Task: estimate the harmonic transition-state theory on r2SCAN+rVV10//rev-vdW-DF2 result for Nb(CH3)3Cl2(ads) → Nb(CH3)3Cl(ads) + Cl(ads) on Si-terminated NbSi2(10-12) at an Cl precoverage of 7.8 nm⁻² (1.53 nm² cell) (remark: the same calculation in rev-vdW-DF2 missed its lab check on clean surfaces' barriers; the surface itself rearranges; an adsorbed state may be short-lived; the layer has a lower arrangement that the search missed; the layer rearranges into a higher form than its reference, and a lower one may exist; may be too fast, as any rise to the separated fragments isn't counted).
Answer: log10 k_fwd (s⁻¹) at 200 °C -30.9, log10 k_fwd (s⁻¹) at 300 °C -24.0 and log10 k_fwd (s⁻¹) at 400 °C -19.1